[MACE-MPA-0 (machine-learned potential)] Ba2CdCu [No. 160], at the lattice parameters of Ba2AgCu: lowest zone-center optical phonon frequency (negative if imaginary) = 51.34 1/cm
[HSE] W2V3 [Fmmm], on the lattice of Ta2V3: lowest zone-center optical phonon frequency (negative if imaginary) = 81.55 1/cm
[r²SCAN] Ga2AlP2As [No. 164], at 1.5 GPa: lowest zone-center optical phonon frequency (negative if imaginary) = 55.86 1/cm
[GGA-PBEsol] Ga2AlN2As [Cm], on the lattice of Ga2AlN2P: lowest zone-center optical phonon frequency (negative if imaginary) = 91.42 1/cm
[r²SCAN] LaNi3Cu2 [P6/mmm]: lowest zone-center optical phonon frequency (negative if imaginary) = 51.39 1/cm
[GGA-PBEsol] BaAg4La [No. 216]: lowest zone-center optical phonon frequency (negative if imaginary) = 64.29 1/cm
[rVV10] SiO2 [No. 72], at 6 GPa: lowest zone-center optical phonon frequency (negative if imaginary) = 249.1 1/cm
[PET-OMat-S (machine-learned potential)] Rb2PtSe2 [No. 71], (100) plane strained biaxially by +3.6%, remaining dimensions unchanged: lowest zone-center optical phonon frequency (negative if imaginary) = 35.23 1/cm
[GGA-PBEsol] LiKPdH2 [No. 107]: lowest zone-center optical phonon frequency (negative if imaginary) = -76.38 1/cm
[MACE-MPA-0 (machine-learned potential)] Ba2ScAuO6 [No. 225]: lowest zone-center optical phonon frequency (negative if imaginary) = 102.9 1/cm
[rigid-ion Morse (force field)] Sr5BaO6 [No. 12]: lowest zone-center optical phonon frequency (negative if imaginary) = 100.7 1/cm
[GGA-PBEsol] In2B2N2SbAs [No. 8]: lowest zone-center optical phonon frequency (negative if imaginary) = 73.30 1/cm
[HSE06+D3] RbTaSBr4 [C2] (remark: doubtful: it relaxed to a cell whose proportions differ from the given one's by over 8%): lowest zone-center optical phonon frequency (negative if imaginary) = 30.13 1/cm
[r²SCAN] GaB4N3P2 [No. 44]: lowest zone-center optical phonon frequency (negative if imaginary) = 105.5 1/cm
[r²SCAN] Sc3Cu2Zn [No. 123]: lowest zone-center optical phonon frequency (negative if imaginary) = 104.1 1/cm
[rVV10] InGaSeTe [No. 156], (0001) in-plane biaxial strain of -0.5%: lowest zone-center optical phonon frequency (negative if imaginary) = 15.82 1/cm